Calculated properties

(100) InO3Rh surface (Pnma), 5.4 Å film | r2SCAN | electron affinity χ 5.07 eV
PtSSe (C2/m), isolated sheet, 4 layers | HSE06+D3 | ionization potential (IP) 5.66 eV
Ta2Pt (I4/mmm) | PET-OMAD-S (machine-learned potential) | second-order elastic constant C44 96.64 GPa | Poisson's ratio (Hill) 0.376 | longitudinal wave velocity of the polycrystalline aggregate 4.158 km/s | transverse wave speed c_T in a polycrystalline solid 1.856 km/s | elastic-constant Debye temperature T_D 244.8 K
VWRu (P4/nmm), (100) surface, 7.6 Å film | optB88-vdW (remark: doubtful: it includes the strain energy of another functional's geometry) | surface formation energy 3.28 J/m²
(10-10) Al2Mo3W3 surface (R32), 10.1 Å film | HISS | E_vac − E_F 4.41 eV
(100) GeIn2Pd5 surface (Pbam), 14.0 Å film | rev-vdW-DF2 | E_vac − E_F 4.55 eV
(100) Ag2LaSn2 surface (I4/mmm), 4.5 Å film | r2SCAN+SOC (remark: doubtful) | D(E) averaged from about 0.2 eV below to about 0.2 eV above E_F 0.335 states/eV per atom
(110) Au2BaCa2 surface (Cmc21), 8.3 Å film | PBEsol (remark: doubtful) | D(E) averaged from about 0.2 eV below to about 0.2 eV above E_F 0.822 states/eV per atom
(001) AsNaS2 surface (C2/c), 11.0 Å film | PET-OMat-S (machine-learned potential) | surface formation energy 0.10 J/m²
Ca2MgHg3O6 (C2/m) | revPBE0 | volume per atom 16.4 Å3/atom
Ir4LaSe8 (R-3m) | PBEsol | D(E) averaged from about 0.4 eV below to about 0.4 eV above E_F 0.417 states/eV per atom
C4Hf8N3 (C2/m), Ti on the Hf site (Ti_Hf) (next to 4 C and 1 N), 1 in 16 | BEEF-vdW | D(E) averaged from about 0.4 eV below to about 0.4 eV above E_F 0.254 states/eV per atom
(110) Heusler AlHfNi2 surface, 8.5 Å film | TM | E_vac − E_F 4.12 eV
RbLiSnF6 (P312), (11-20) surface, 10.8 Å film | PBEsol | ionization potential (IP) 6.77 eV
(110) LiNaSe2Zn surface (C2/m), 7.6 Å film | r2SCAN | surface formation energy 0.55 J/m²
(100) FeNi4 surface (C2/m), 10.7 Å film | PBEsol | E_vac − E_F 4.95 eV; vs observed: FeNi4 (Fm-3m): work function = 5 eV